Simulation summary

| Compound | Symmetry | Case | Theory | Remark | Substitution energy [eV] |
|---|---|---|---|---|---|
| rhombohedral Sn$_{2}$CGe | R3m, #160 | $\mathrm{In_{Sn}}$ (3-fold site), 1 in 14 | PBEsol | - | -0.44 |
| monoclinic In$_{5}$AlP$_{4}$As$_{2}$ | Cm, #8 | $\mathrm{Pb_{In}}$ (site 5 of 5), 1 in 15 | SevenNet-0 (machine-learned potential) | - | 0.82 |
| hexagonal Al$_{3}$Ir | P6$_{3}$/mmc, #194 | $\mathrm{Mo_{Al}}$, 1 in 36 | PBE | - | -0.12 |
| AuCuSn2 | P-6m2 | Pb substituting for Sn (next to 6 Au), 1 in 16 | PET-MAD-S 1.6 (machine-learned potential) | - | 0.15 |
| monoclinic SnSi$_{2}$O$_{6}$ | C2, #5 | vanadium on the Sn site, 1 in 4 | PBEsol | doubtful | -2.21 |
| trigonal Ta$_{4}$CN | P-3m1, #164 | $\mathrm{Zr_{Ta}}$ (next to 3 C), 1 in 16 | PET-OMat-S (machine-learned potential) | - | 0.08 |
| orthorhombic TiWSi$_{4}$ | F222, #22 | $\mathrm{Hf_{Ti}}$, 1 in 6 | PBE | doubtful: it includes the strain energy of another functional's geometry | 0.46 |
| rock-salt lanthanum monoselenide | - | $\mathrm{P_{Se}}$, 1 in 16 | LDA | - | 0.64 |
| rhombohedral Sn$_{4}$As$_{3}$ | R-3m, #166 | $\mathrm{Si_{As}}$ (site 1 of 2), 1 in 12 | PBEsol | - | 0.70 |
| ZnCd3Se2Te2 | P3m1 | Al substituting for Cd (next to 4 Te), 1 in 12 | PBE | - | 0.41 |
| NiGa$_{2}$S$_{4}$ (nickel gallium sulfide) | - | $\mathrm{Mn_{Ga}}$ in a sheet, 1 in 8 | PET-OMat-S (machine-learned potential) | not the ground state | 0.22 |
| trigonal ordered Si$_{1.5}$Ge$_{0.5}$C | P3m1, #156 | $\mathrm{As_{Ge}}$, 1 in 4 | PBE | doubtful: it includes the strain energy of another functional's geometry | 1.10 |